DFT results

When Si substituting for P (4-fold site) in Na3Ca3AlP4 (space group P63mc) (1 in 16) is calculated with PET-OMat-S+D3(BJ) (machine-learned potential), the substitution energy is 2.31 eV. When HfZr2Ti2N5 (space group I4mm) is calculated with hybrid DFT (HSE06) (remark: doubtful: it includes the strain energy of another functional's geometry), the energy of formation is -1.77 eV per atom. When P_Te (5-fold site) in Sc4Te4Se (space group C2/m) (1 in 12) is calculated with DFT (r2SCAN), the lattice constant a is 13.44 Å, the lattice constant b is 4.042 Å, the lattice constant c is 9.954 Å, the mean distance from the doped site to its 5 nearest neighbours is 2.619 Å and the change in volume per atom is -1.447 %. When TaTi7N4 (space group Immm) (close pair) is calculated with hybrid DFT (HSE06), the density of states within about 0.4 eV of the Fermi level is 0.350 states/eV per atom. We ran r²SCAN0 on Cs2Ca2PSb (space group P4mm) and found that its volume is 39.1 Å³ per atom. When neutral Cu_Pd (site 1 of 2) in Pd6CuGa (space group P4/mmm) (32-atom cell, from the pure elements) is calculated with DFT (r2SCAN), the defect formation energy is 0.02 eV. We ran HSEsol on ZrMo3S7Cl (space group P1) (far pair) and found that its density of states within about 0.4 eV of the Fermi level is 0.211 states/eV per atom. When P_S (site 2 of 3) in SnPtS3Te (space group P3m1) (1 in 12) is calculated with rev-vdW-DF2, the density of states within about 0.4 eV of the Fermi level is 0.389 states/eV per atom.